Calculated properties

## alpha-quartz SiO2 in P3221, C on O's site next to interstitial K, charge +2, C1 symmetry
RPBE at r2SCAN's lattice results
C–O bond length at the defect: 1.515 Å